DFT results

Q: What does rVV10 give for the indium lead fluoride In2PbF4 [I4/mmm, No. 139]?
A: The enthalpy of formation is -2.13 eV atom⁻¹.

Task: estimate the DFT (r2SCAN) result for a substitutional Sn impurity at the Hf site in hafnium nitride Hf3N [P6322, No. 182] (substitution level 1/18).
Answer: lattice parameter a 5.575 Å, lattice parameter c 5.175 Å, average bond length at the dopant site (2 nearest neighbors) 2.612 Å and per-atom volume change ΔV/V0 0.163 %

Q: What does DFT (PBEsol) give for CHf4N (010) [Cmmm, No. 65] (3.8 Å thick layer)?
A: The work function Φ is 3.76 eV.

Task: estimate the r2SCAN+rVV10 result for a neutral S-on-Sn antisite defect in S2Se2SnTi [P-3m1, No. 164] (pure-element reservoirs, 54-atom supercell) (remark: doubtful: it includes the strain energy of another functional's geometry).
Answer: defect formation enthalpy ΔHf 2.11 eV

Task: estimate the DFT (r2SCAN) result for the calcium manganese aluminum oxide Ca2MnAlO5 [Cm, No. 8].
Answer: density of states within about 0.4 eV of the Fermi energy 0.072 states/eV per atom, DOS spin polarization near EF 100 % and largest local spin magnetic moment μ_spin 3.471 Bohr magnetons

Task: estimate the hybrid DFT (HSE06) result for the (010) surface of ZrAuAl2 [Cmcm] (15.3 Å film).
Answer: work function Φ 3.76 eV

Task: estimate the EV93 result for the gallium aluminum nitride Ga4Al3N7 [R3m, No. 160].
Answer: computed maximum bandgap in the neighbourhood of the Fermi energy 2.548 eV and computed electronic gap between occupied and empty levels 2.548 eV

Q: What does EV93 give for BeS3Te2Zn4 (11-20) [R3m, No. 160] (5.9 Å thick layer)?
A: The computed bandgap is 2.04 eV.

Task: estimate the DFT (r2SCAN) result for AgIn2MnSSe3 [Cm, No. 8] (remark: doubtful: it includes the strain energy of another functional's geometry).
Answer: enthalpy of formation -0.58 eV atom⁻¹

Q: What does MS1 give for the (010) face of MoAs2 (molybdenum diarsenide) [Cmc21, No. 36] (11.7 Å thick layer)?
A: The density of states within about 0.2 eV of the Fermi energy is 0.281 states/eV per atom.

Task: estimate the hybrid DFT (HSE06) result for ordered Hf1.5Ti2.5CN2 [P1, No. 1] (remark: doubtful: it includes the strain energy of another functional's geometry).
Answer: enthalpy of formation -1.34 eV atom⁻¹

Q: What does r2SCAN+SOC give for the (11-20) face of titanium gold zinc carbide Ti4AuZnC2 [P-6m2, No. 187] (6.1 Å thick layer) (remark: doubtful: it includes the strain energy of another functional's geometry)?
A: The surface energy is 2.14 J/m2.